Simulation summary

A nanosheet of ScSbSeTe2 (space group #12) (2L) was studied in HISS+SOC, where its electron affinity equals 3.99 eV.